Calculated properties

## clean W(110) surface, tricarbonyl(cycloheptatriene)molybdenum adsorbed on a full inhibitor layer of 3-hexyne (bound by hexyne → C6H9* + ½ H2; 3.4 per nm²), less one molecule per cell,, 1.48 nm² cell
optB88-vdW//r2SCAN+rVV10 results
remark: not checked against measurements; it binds more strongly between the inhibitors
adsorption energy for molecular (undissociated) adsorption, negative if favourable: -0.86 eV

## a-Al2O3 slab with 7.2 surface OH per nm², tetrakis(dimethylamido)molybdenum adsorbed on a full inhibitor layer of bis(dimethylamino)dimethylsilane (bound by SiMe2(NMe2)2 + H* → SiC4H12N* + C2H7N; 1.8 per nm²), less one molecule per cell,, 1.11 nm² cell
rev-vdW-DF2//r2SCAN+rVV10 results
remark: not checked against measurements; includes a rearrangement of the surface; its electronic state is in doubt; one patch of a glass that a learned potential made; the slab has a lower form
adsorption energy for molecular (undissociated) adsorption, negative if favourable: -1.07 eV

## a-SiO2 slab with 4.1 surface OH per nm², bis(cyclopentadienyl)ruthenium adsorbed on a full inhibitor layer of butylphosphonic acid (bound by BuPO3H2 + OH* → PC4H10O3* + H2O; 3.4 per nm²), 1.45 nm² cell
HSE06-D3(BJ)//r2SCAN+rVV10 results
remark: not checked against measurements; one patch of a glass that a learned potential made; the slab has a lower form
adsorption energy for molecular (undissociated) adsorption, negative if favourable: -0.80 eV

## clean Mo(110) surface, bis(ethylcyclopentadienyl)ruthenium adsorbed on a full inhibitor layer of acetic acid (bound by AcOH → C2H3O* + O* + ½ H2; 3.9 per nm²), 1.54 nm² cell
rev-vdW-DF2//r2SCAN+rVV10 results
remark: not checked against measurements
adsorption energy for molecular (undissociated) adsorption, negative if favourable: -0.88 eV

## clean Ru(0001) surface, methoxytrimethylsilane adsorbed, 1.01 nm² cell
RPBE//r2SCAN+rVV10 results
remark: not checked against measurements
adsorption energy for molecular (undissociated) adsorption, negative if favourable: 0.65 eV

## amorphous Si3N4 with 4.3 NH2 and 4.3 NH per 100 Å² of surface, tricarbonyl(trimethylenemethane)ruthenium adsorbed, 1.16 nm² cell
rev-vdW-DF2//r2SCAN+rVV10 results
remark: not checked against measurements; one patch of a glass that a learned potential made; the slab has a lower form
adsorption energy for molecular (undissociated) adsorption, negative if favourable: -0.58 eV

## pristine (100) surface of TiN, bis(ethylcyclopentadienyl)ruthenium adsorbed on a full inhibitor layer of acetic acid (bound by AcOH → C2H3O2* + ½ H2; 5.6 per nm²), 1.78 nm² cell
optB88-vdW//r2SCAN+rVV10 results
remark: not checked against measurements
adsorption energy for molecular (undissociated) adsorption, negative if favourable: -0.76 eV

## a-TiO2 slab with 4.1 surface OH per nm², bis(ethylcyclopentadienyl)ruthenium adsorbed on a full inhibitor layer of aniline (bound by aniline + OH* → C6H6N* + H2O; 2.7 per nm²), less one molecule per cell,, 1.46 nm² cell
r2SCAN+rVV10 results
remark: not checked against measurements; one patch of a glass that a learned potential made
adsorption energy for molecular (undissociated) adsorption, negative if favourable: -1.14 eV